Simulation summary

DFT-r2SCAN gives the (11-20) surface of Y2NiAs2 (space group P63/mmc) (4.0 Å film) an electron affinity of 3.53 eV.

HSE12s predicts that the (1 1 0) facet of Y₄Au₃Zn intermetallic (space group P4/mmm, tetragonal) (film thickness 7.5 Å) (remark: doubtful: it includes the strain energy of another functional's geometry) has a surface energy per unit area of 1.10 J m⁻².

PBEsol+D3(BJ) predicts that the (0 0 1) facet of strontium copper bismuth sulfide (SrCuBiS₃) (space group P2₁/m, monoclinic) (film thickness 8.4 Å) has an electron affinity of 3.16 eV.

DFT-HSE06 gives ZrCu₅Al₇ intermetallic (space group C2, monoclinic) a N(E) within ~0.4 eV of EF of 0.203 states/eV per atom.

HSE03 predicts that Hf3RhS6 (space group R-3) has a N(E) within ~0.2 eV of EF of 0.453 states/eV per atom.

DFT-HSE06 gives a neutral Xe interstitial in PtRh2S4 (space group I41/amd) (28-atom cell) a N(E) within ~0.4 eV of EF of 0.219 states/eV per atom.

DFT (LDA) predicts that phosphorus substituting for sulfur (next to 1 Ag and 3 In) in silver indium sulfide (AgInS₂) (space group Pmn2₁, orthorhombic) (1/16 substitution) (remark: doubtful: it includes the strain energy of another functional's geometry) has a ΔE_sub of 0.83 eV.

DFT-r2SCAN predicts that gallium substituting for aluminum in ScZrNi₄Al₂ intermetallic (space group P6̄m2, hexagonal) (Ga doping level: 12.5%) has a volume change per atom of -0.073 %.

HSE06@PBE predicts that a neutral vacant oxygen site (site 4 of 8) in ordered Mg₀.₃₇₅Zn₀.₆₂₅O (space group Pm, monoclinic) (cell size N_atoms = 32) has a calculated largest Eg near the Fermi energy of 2.584 eV and a calculated energy separation between the highest filled and lowest empty states of 2.584 eV.

HISS predicts that Ba₄PdZn₃ intermetallic (space group Pmm2, orthorhombic) has a N(E) within ~0.4 eV of EF of 0.686 states/eV per atom.

DFT (LDA) gives Zr₃Pt₂AuAl₃ intermetallic (space group P31m, trigonal) a N(E) within ~0.4 eV of EF of 0.547 states/eV per atom.

LC-ωPBE predicts that silver substituting for copper in Cu1 H2 O6 Se2 (space group P2₁/c, monoclinic) (1/4 substitution) (remark: not the ground state; doubtful: the cells may be in different spin or electronic states, so their differences needn't come from the stated change) has a calculated largest Eg near the Fermi energy of 7.908 eV, a calculated energy separation between the highest filled and lowest empty states of 7.908 eV and a net spin magnetisation per cell of 2 Bohr magnetons.